MnPd3 (Pm-3m) by PBE => density of states within about 0.2 eV of the Fermi level 0.961 states/eV per atom, mean Fermi velocity 3.326 10⁵ m/s, spin polarisation near the Fermi level -2.41 %, largest spin moment on one atom 3.694 μB [lab value: MnPd3 (phase not stated): ordered moment = 4 μB (for Mn, neutron diffraction)]
alpha-molybdenum monoboride, +3% biaxial strain in the (100) plane by MS2 => density of states within about 0.2 eV of the Fermi level 0.366 states/eV per atom
D022 TiAl3 (I4/mmm), -2.4% uniaxial strain along [110], other dimensions held by WC => density of states within about 0.2 eV of the Fermi level 0.419 states/eV per atom, mean Fermi velocity 4.745 10⁵ m/s
NbWS4, sheet, +1% biaxial strain in its plane by PBE => density of states within about 0.2 eV of the Fermi level 0.430 states/eV per atom, energy relative to the unstrained cell 2.723 meV/atom, mean in-plane stress, positive in tension 1.496 N/m
NiSnTe<sub>2</sub> (R-3m, No. 166) by PBEsol => density of states within about 0.2 eV of the Fermi level 0.646 states/eV per atom, mean Fermi velocity 7.284 10⁵ m/s
LuYNi4Si4 (C2/m), +1.5% biaxial strain in the (001) plane, other dimensions held by PBE => density of states within about 0.2 eV of the Fermi level 0.652 states/eV per atom, energy relative to the unstrained cell 7.003 meV/atom, mean in-plane stress, positive in tension 4.651 GPa
ordered Ta<sub>0.5</sub>Nb<sub>0.5</sub>W (P2/m, No. 10), +1% biaxial strain in the (001) plane by PBE => density of states within about 0.2 eV of the Fermi level 0.687 states/eV per atom
PtPdGeSi (Pm, No. 6), on the lattice of CoPtGeSi by PBE => density of states within about 0.2 eV of the Fermi level 0.234 states/eV per atom
MoZr<sub>2</sub>HfN<sub>4</sub> (C2/m, No. 12) by LDA => density of states within about 0.2 eV of the Fermi level 0.186 states/eV per atom
CdPr<sub>3</sub>C (Pm-3m, No. 221) by PBE => density of states within about 0.2 eV of the Fermi level 4.119 states/eV per atom, spin polarisation near the Fermi level 76.35 %, largest spin moment on one atom 1.973 μB
TiS<sub>2</sub> (titanium disulphide) (P-3m1, No. 164) by PBE+D2 => density of states within about 0.2 eV of the Fermi level 0.138 states/eV per atom
SiC (carborundum) (Pmm2, No. 25) by r2SCAN => density of states within about 0.2 eV of the Fermi level 0.138 states/eV per atom